{"compound": "cubic PtBiSb", "space_group": "P2_13", "system": "(100) face", "method": "RPBE", "adsorption energy of H by RPBE [eV]": 0.13, "adsorption energy of OH by RPBE [eV]": 0.45, "adsorption energy of H less that of OH by RPBE [eV]": -0.32}
{"compound": "sarcopside-type Ni3(PO4)2", "method": "r²SCAN+U+rVV10", "remark": "the magnetic order is undecided", "largest atomic moment [μB]": 1.72, "magnetisation [T]": 0.17, "lead of parallel spins over the best other order [meV per magnetic atom]": -5}
{"compound": "Pb2Bi2Se5", "space_group": "P-3m1", "method": "r²SCAN+rVV10", "shear modulus [GPa]": 23, "Young's modulus [GPa]": 58}
{"compound": "cubic LiNi3Ga4", "space_group": "Im-3m", "system": "(110) face, slab: large", "method": "RPBE", "adsorption energy of CO by RPBE [eV]": -0.83}
{"compound": "inverse spinel NiFe2O4", "space_group": "Imma", "system": "(110) face", "method": "DFT (r2SCAN)", "surface energy [J/m²]": 1.4}
{"compound": "Fe4AlGe", "space_group": "C2/m", "method": "DFT (r2SCAN)", "elongation of the equilibrium shape": 1.143, "flatness of the equilibrium shape": 1.05, "mean surface energy of the equilibrium shape [J/m²]": 1.73, "formation energy of a 5 nm particle [eV per atom]": 0.062, "sphericity of the equilibrium shape": 0.94}
{"compound": "orthorhombic Hf2B3", "space_group": "Cmcm", "system": "(010) face", "method": "the study of adsorption in HSE06+D4 (starting from r²SCAN's structures)", "adsorption energy of H by HSE06+D4 [eV]": -1.17, "adsorption energy of CO by HSE06+D4 [eV]": -4.29, "adsorption energy of H less that of CO by HSE06+D4 [eV]": 3.11}
{"compound": "Ca5Pd6Ge6", "space_group": "Im-3m", "method": "DFT (r2SCAN)", "magnetic moment [μB per atom]": 0.0}
{"compound": "orthorhombic Sc6Pt5Ag", "space_group": "Immm", "system": "(015) face", "method": "DFT (r2SCAN)", "surface energy [J/m²]": 1.3}
{"compound": "trigonal CaHf2Ir3", "space_group": "P-3m1", "method": "DFT (r2SCAN)", "mean surface energy of the equilibrium shape [J/m²]": 1.40, "share of the equilibrium shape on its main form of face [%]": 27.2, "flatness of the equilibrium shape": 1.26, "elongation of the equilibrium shape": 1, "sphericity of the equilibrium shape": 0.93, "formation energy of a 5 nm particle [eV per atom]": -0.573}
{"compound": "monoclinic Zn2TeS", "space_group": "Cm", "system": "(30-1) face", "method": "DFT (r2SCAN)", "surface energy [J/m²]": 0.4}
{"compound": "monoclinic Mn5Co4Al9", "space_group": "C2/m", "method": "DFT (r2SCAN)", "formation energy [eV per atom]": -0.4}
{"compound": "rhombohedral Bi3InTe6", "space_group": "R3m", "method": "hybrid DFT (HSE06)", "calculated band gap [eV]": 0.9}
{"compound": "orthorhombic ScCo2Ga3", "space_group": "Cmcm", "method": "r²SCAN+rVV10", "bulk modulus [GPa]": 119}
{"compound": "tetragonal Rh18Zn10SiB8", "space_group": "P4/mbm", "method": "DFT (r2SCAN)", "density [g/cm³]": 9.77, "energy above competing phases [meV/atom]": 11, "cohesive energy [eV/atom]": 5.01, "states at Fermi level [per eV per atom]": 0.25}
{"compound": "NaCd2InTe4", "space_group": "I-42m", "method": "r²SCAN+rVV10", "volume [Å³ per atom]": 36}
{"compound": "stannite-type Cu2ZnGeS4", "method": "hybrid DFT (HSE06)", "formation energy [eV per atom]": -0.6}
{"compound": "Mn3Al2B2", "space_group": "Cmmm", "method": "DFT (r2SCAN)", "energy of the cheapest swap of two unlike atoms [eV]": 1.27}
{"compound": "rhombohedral SrBi2Te4", "space_group": "R-3m", "system": "neutral tellurium vacancy (V_Te)", "method": "r²SCAN+rVV10", "change of the net moment by a vacancy [μB]": 0.00}
{"compound": "tetragonal SrNi2Sb2", "space_group": "I4/mmm", "system": "(001) face, nonmagnetic calculation", "method": "r²SCAN+rVV10", "surface energy [J/m²]": 0.9}
{"compound": "orthorhombic PdS2", "space_group": "Pbca", "method": "optB86b-vdW", "exfoliation energy [meV/Å²]": 28.6}
{"compound": "CoRu", "space_group": "Pmma", "method": "DFT (r2SCAN)", "volume [Å³ per atom]": 12}
{"compound": "GeSi2Se6", "space_group": "C2/c", "method": "r²SCAN+rVV10", "shear modulus [GPa]": 18, "Young's modulus [GPa]": 43}
{"compound": "rhombohedral Sr2Te", "space_group": "R-3m", "method": "vdW-DF3-opt2", "magnetic moment [μB per atom]": 0.0}